With r2SCAN+rVV10, we obtain for AgInAl4Te8 (C2, No. 5) a DOS effective mass md* of the conduction band of 0.34 m₀, a conduction band effective density of states Nc at 300 K of 5e+18 cm^-3, an energy of the next conduction band above the lowest one of 1.04 eV, a hole effective mass of 0.91 m₀, an effective hole mass for density of states calculations of 1.3 m₀ and an effective DOS Nv (T = 300 K) of 3.6e+19 cm^-3.